Computed values

## Al3 Ni2 (P-3m1), vacancy-assisted Mo migration, substitutional on the Al site, paired with an Al vacancy, chemical potentials limited by the elemental phases or spontaneous vacancy formation, competing compounds neglected
PBEsol on r2SCAN geometries results
remark: the same calculation in r2SCAN missed its lab check; diffusion in real samples may be far faster
activation energy of diffusion with equilibrium vacancies (Ni-rich): 2.87 eV
activation energy of diffusion with equilibrium vacancies (Al-rich): 3.90 eV